Compound & Space group & System & Functional & Calculated band gap [eV] & experimental value \\
\hline
rock salt strontium oxide & Fm-3m & pressure: 9 GPa & GW (G₀W₀@PBE) & 4.85 & SrO (Fm-3m) at ambient pressure: band gap = 5.7 eV \\
HgTe & F-43m & at 2 GPa & PBEsol0 & 0.51 & HgTe (zincblende, F-43m) at ambient pressure: band gap = 0.0 eV (298 K, zero-gap, direct) \\